First-principles data

At the HSE06 on r2SCAN geometries level, an O atom (bonded to 1 In, 1 Ga and 1 Zn at 1.83 to 2.06 Å) in low-density amorphous InGaZnO4 (4.75 g/cm³) (sample 7, generated by quenching, no defect introduced) (remark: such values missed their lab check; a learned potential made the glass; the sign means little, as η is near 1) shows a quadrupole coupling C_Q of ¹⁷O of 5.57 MHz.